- K2Ag2SeTe [P4mm, no. 99], -1% biaxial strain in the (001) plane: PET-OMat-S (machine-learned potential) (remark: without LO-TO splitting) top zone-centre optical mode 134 cm^-1
- InBNP [P3m1, no. 156]: PET-OMat-S (machine-learned potential) volume 14.1 Å3/atom
- La2GaAl2As [Imm2, no. 44], +0.8% biaxial strain in the (001) plane: PBEsol (remark: doubtful) electronic density of states near the Fermi level (within about 0.2 eV) 0.243 states/eV per atom
- selenium disulphide (SeS2) [C2, no. 5], at 4 GPa: revPBE+D3(BJ) theoretical VBM–CBM gap 0.86 eV